First-principles data

Al5GaP3As3 (P31m) | rSCAN (remark: doubtful: it includes the strain energy of another functional's geometry) | energy of mixing from Ga2PAs and Al2PAs in the P3m1 structure: 4.935 meV/atom
GaAlPAs (Cm) | r2SCANh (remark: doubtful: it includes the strain energy of another functional's geometry) | energy of mixing from Ga2PAs and Al2PAs in the P3m1 structure: 6.208 meV/atom